Simulation summary

| Compound | Symmetry | Case | Theory | Remark | Result | experiment |
|---|---|---|---|---|---|---|
| Zr2SnC MAX phase | P63/mmc | - | r2SCAN+rVV10 | - | modulus of rigidity 89 GPa; E 220 GPa | Young's modulus 178 GPa (211 MAX phase) |
| TiSn15H64 | P1 | - | DD-r2SCANH with spin-orbit coupling | - | calculated bandgap 4.7 eV | - |
| S<sub>5</sub>Sn<sub>4</sub> | I4/m, No. 87 | - | HSE06+D3 | - | calculated bandgap 0.0 eV | - |
| ullmannite-type PdSSb(100) surface | - | - | r2SCAN | - | surface energy per unit area 0.5 J/m^2 | - |
| Hg<sub>11</sub>Mg<sub>4</sub>NiS<sub>16</sub> | Fmm2, No. 42 | - | r2SCAN+rVV10 | - | theoretical density 6.18 g/cc; E<sub>compound</sub> − E<sub>competing</sub> phases 69 meV/atom; E<sub>coh</sub> per atom 2.73 eV per atom | - |
| Mg2ZnO3 | P-3m1 | - | HSEsol | - | heat of formation -2.4 eV per atom | - |
| Ir<sub>7</sub>Sc | Fm-3m, No. 225 | - | r2SCAN | - | theoretical density 19.87 g/cc; E<sub>compound</sub> − E<sub>competing</sub> phases -61 meV/atom; E<sub>coh</sub> per atom 7.10 eV per atom; D(E<sub>F</sub>) 0.62 per eV per atom | - |
| Bi<sub>2</sub>CoZr<sub>4</sub>(110) surface | I4/mcm, No. 140 | - | r2SCAN | on (110), next to Zr | NH<sub>3</sub> dissociation barrier relative to the adsorbed molecule at the r2SCAN level 0.44 eV; NH<sub>3</sub> dissociation TS energy (r2SCAN) -0.512 eV | - |
| LiBa3Mg | Pmc21 | - | PBEsol | - | modulus of rigidity 5 GPa; E 13 GPa | - |
| AsCu<sub>3</sub>Te<sub>4</sub> | P-43m, No. 215 | - | r2SCAN | - | volume 27 Å3/atom | - |
| Gd<sub>2</sub>MoO<sub>6</sub> | C2/c, No. 15 | - | r2SCAN+U | - | modulus of rigidity 55 GPa; E 143 GPa | - |
| Ba<sub>3</sub>O<sub>9</sub>Ru<sub>2</sub>Sr(010) surface | C2/c, No. 15 | - | r2SCAN+rVV10 | - | surface energy per unit area 1.1 J/m^2 | - |
| strontium indate | Pnma, No. 62 | - | HSE06 | - | calculated smallest valence-to-conduction band separation at the same k-point 3.57 eV; calculated band-gap energy (incl. SOC) 3.51 eV; theoretical density 6.83 g/cc; E<sub>compound</sub> − E<sub>competing</sub> phases -46 meV/atom | band gap 3.6 eV (tunnel structure) |
| GaPt<sub>3</sub>Sc<sub>4</sub> | R3m, No. 160 | - | r2SCAN | - | modulus of rigidity 34 GPa; E 95 GPa | - |
| α-copper(II) iodate(11-1) surface | - | - | r2SCAN+U | - | surface energy per unit area 0.5 J/m^2 | - |
| BaLaCuSe3 | Pnma | (100) surface | r2SCAN+rVV10 | perhaps lowered by a distortion | surface energy per unit area 0.7 J/m^2 | - |